With r²SCAN, we obtain for the (102) surface plane of ZnB₂O₄ (zinc metaborate) (I4̄, tetragonal) a specific surface energy of 1.22 J/m2.
With r2SCAN+rVV10, we obtain for the (101̄5) surface plane of Sb₂SnTe₄ (P6₃mc, hexagonal) (remark: perhaps lowered by a distortion) a specific surface energy of 0.41 J/m2.
Calculations on the (110) surface of ScNiC2 (P4/nmm) (no spin) with r²SCAN yield a specific surface energy of 1.39 J/m2.
With r²SCAN, we obtain for the (110) surface plane of FKO₁₀V₄ (Cm, monoclinic) a specific surface energy of 0.24 J/m2.
With r²SCAN, we obtain for the (111) surface plane of O₄RuTi (P2₁/c, monoclinic) a specific surface energy of 0.90 J/m2.
With r²SCAN, we obtain for the (11-23) surface of Sc3Ru4Sn (R3) a specific surface energy of 1.59 J/m2.
With r²SCAN, we obtain for the (101̄4) surface plane of ScAlO₃ (scandium orthoaluminate) (R3c, rhombohedral) a specific surface energy of 1.80 J/m2.
With r²SCAN, we obtain for the (120) surface plane of As₄Ta₅ (I4/m, tetragonal) a specific surface energy of 1.35 J/m2.
With r²SCAN, we obtain for the (110) surface plane of Hf₂N₃Ti (I4/mmm, tetragonal) a specific surface energy of 1.60 J/m2.
With r2SCAN+rVV10, we obtain for the (301) surface plane of Rb₂S₃Sn₂ (I2₁3, cubic) a specific surface energy of 0.26 J/m2.
With r²SCAN, we obtain for the (11-22) surface of YSiAsO6 (P312) a specific surface energy of 1.31 J/m2.
With r2SCAN+rVV10, we obtain for the (001) surface of RuI3 (Pmmn) a specific surface energy of 0.17 J/m2.
With r2SCAN+U, we obtain for the (0001) surface plane of KMo₃O₈Sc (P6₃mc, hexagonal) (remark: may be polar) a specific surface energy of 0.50 J/m2.
With r²SCAN, we obtain for the (0001) surface of AgNbO3 (R-3) a specific surface energy of 0.43 J/m2.
With r²SCAN, we obtain for the (1̄11) surface plane of Bi₆O₁₂Pb (P1̄, triclinic) a specific surface energy of 0.38 J/m2.
With r²SCAN, we obtain for the (111) surface of Co5Pt2 (C2/m) a specific surface energy of 2.08 J/m2.
Calculations on the (100) surface plane of MnRuSn (Pnma, orthorhombic) with r²SCAN yield a specific surface energy of 1.23 J/m2.
Calculations on the (110) surface of ErMn4Fe2Sn6 (Cmm2) with r²SCAN yield a specific surface energy of 1.00 J/m2.
Calculations on the (124) surface plane of AgAuO₈Pd₂Zn₄ (Pmmm, orthorhombic) with r²SCAN yield a specific surface energy of 1.16 J/m2.
Calculations on the (010) surface plane of AlGaI₃Tl (P2₁/m, monoclinic) with r2SCAN+rVV10 yield a specific surface energy of 0.24 J/m2.
Calculations on the (100) surface plane of Se₃Ta₂Zn₃ (Pmc2₁, orthorhombic) with r²SCAN yield a specific surface energy of 0.25 J/m2.
Calculations on the (100) surface plane of Ge₅P₆ (C2/m, monoclinic) with r²SCAN yield a specific surface energy of 0.03 J/m2.
With r2SCAN+rVV10, we obtain for the (100) surface plane of InSSb (C2/m, monoclinic) a specific surface energy of 0.16 J/m2.
Calculations on the (001) surface of Y4BS3 (I4/mmm) with GGA-PBEsol yield a specific surface energy of 0.88 J/m2.